At the TASK level, near-interfacial V_O defect with one S atom added, a-Al2O3 on a-In3GaZn2O8 (d_int = 0.4 Å (in a-Al2O3, from interface #1)) (remark: one site in one model; the same calculation in HSE06 missed its lab check) shows an E_t − E_v (+2/0), a-In3GaZn2O8 of 0.68 eV.
According to DFT-r2SCAN, V_O near the a-HfO2/a-In3GaZn2O8 interface (6.4 Å deep in the a-In3GaZn2O8 layer measured from interface 1, bonded to 1 Ga, 2 In and 1 Zn) (remark: one site in one model; one charge is only metastable; the glass itself may hold the carrier; a lower structure may be missing; the same calculation in HSE06 missed its lab check) has an E_t − E_v (+2/0), a-In3GaZn2O8 of 1.85 eV.